Computed values

Ti/C co-substituted wurtzite Al₀.₆₇Sc₀.₃₃N (8.33% of cation sites Ti, 8.33% of anion sites C), σ = 0, single SQS configuration, Al₂₈Sc₁₆Ti₄C₄N₄₄ / r²SCAN / clamped static relative permittivity perpendicular to the c axis 10.55 / low-frequency dielectric constant for E ∥ c, clamped cell 15.54
the reaction CF2O* → CFO* + F* on Ir(111) / r2SCAN+rVV10//rev-vdW-DF2 (remark: the same calculation in rev-vdW-DF2 missed its lab check) / activation energy from the adsorbed reactant 0.09 eV / E_TS − E(gas-phase reactant) -0.69 eV